First-principles data

a learned potential, Reuss's bound at 300 K, on a structure that the potential relaxed and DFT didn't run on hexagonal Os3Zr5H in P6_3/mcm finished: Reuss bulk modulus at 300 K by a learned potential = 168.8 GPa
a learned potential, Reuss's bound at 300 K, on a structure that the potential relaxed and DFT didn't run on triclinic GaNb4ScSi3 in P-1 finished: Reuss bulk modulus at 300 K by a learned potential = 165.2 GPa
a learned potential, Reuss's bound at 300 K, on a structure that the potential relaxed and DFT didn't run on BaCu2Ge2O7 in Pnma finished: Reuss bulk modulus at 300 K by a learned potential = 80.6 GPa
a learned potential, Reuss's bound at 300 K, on a structure that the potential relaxed and DFT didn't run on CaSnN2 in Pna21 finished: Reuss bulk modulus at 300 K by a learned potential = 85.2 GPa
PET-OMAD, Reuss's bound at 300 K (on a structure that the potential relaxed and DFT didn't) run on hexagonal ZnPdCa in P-62m finished: Reuss bulk modulus at 300 K by a learned potential = 73 GPa
a learned potential, Reuss's bound at 300 K, on a structure that the potential relaxed and DFT didn't run on Ca2Y2Sb3 in I213 finished: Reuss bulk modulus at 300 K by a learned potential = 56.4 GPa
a learned potential, Reuss's bound at 300 K, on a structure that the potential relaxed and DFT didn't run on cubic Nd4N3S in Pm-3m finished: Reuss bulk modulus at 300 K by a learned potential = 122.1 GPa
a learned potential, Reuss's bound at 300 K, on a structure that the potential relaxed and DFT didn't run on cubic La2Ca2Sb3 in I2_13 finished: Reuss bulk modulus at 300 K by a learned potential = 49.5 GPa